We ran r2SCAN+U on CaNiVO5 (P-1) and found that its density is 4.04 g/cc and its total density of states (TDOS) at EF is 0.06 per eV per atom.

We ran r2SCAN+rVV10 on SnHg₂Au (Cmce, No. 64) and found that its density is 12.54 g/cc, its decomposition energy (negative if stable) is 108 meV atom⁻¹, its cohesive energy per atom is 2.15 eV per atom and its total density of states (TDOS) at EF is 0.41 per eV per atom.

We ran r2SCAN+rVV10 on HfTi3N2 (Amm2) and found that its density is 7.47 g/cc, its decomposition energy (negative if stable) is 29 meV atom⁻¹, its cohesive energy per atom is 6.63 eV per atom and its total density of states (TDOS) at EF is 0.45 per eV per atom.

When Mo₃Cs₂Te₄ (Pm3̄m, No. 221) is calculated with r2SCAN, the density is 5.37 g/cc, the decomposition energy (negative if stable) is 122 meV atom⁻¹ and the cohesive energy per atom is 3.64 eV per atom.

When Ta₇Hf₉N₂₄ (P1̄, No. 2) is calculated with r2SCAN, the density is 10.91 g/cc, the decomposition energy (negative if stable) is 5 meV atom⁻¹, the cohesive energy per atom is 7.27 eV per atom and the total density of states (TDOS) at EF is 0.24 per eV per atom.

When Pt₂IrZr (P4/mmm, No. 123) is calculated with PBEsol, the density is 17.86 g/cc, the decomposition energy (negative if stable) is 22 meV atom⁻¹ and the total density of states (TDOS) at EF is 0.68 per eV per atom.

We ran r2SCAN+rVV10 on Cu16Cd7InCmSn7Te24S8 (P1) and found that its density is 6.00 g/cc, its decomposition energy (negative if stable) is 62 meV atom⁻¹ and its cohesive energy per atom is 3.32 eV per atom.

We ran r2SCAN+rVV10 on Mo₆AsTe₆Br (R3̄, No. 148) and found that its density is 7.11 g/cc, its decomposition energy (negative if stable) is 89 meV atom⁻¹, its cohesive energy per atom is 4.23 eV per atom and its total density of states (TDOS) at EF is 0.72 per eV per atom.